Simulation summary

According to PBEsol, Ir2Rh4Al3Sn3 [Pmmm] (remark: without LO-TO splitting) has an ω_max(Γ) of 340 cm^-1.
At the SevenNet-l3i5 (machine-learned potential) level, WMoPt2 [Cmmm] (remark: without LO-TO splitting) shows an ω_max(Γ) of 215 cm^-1.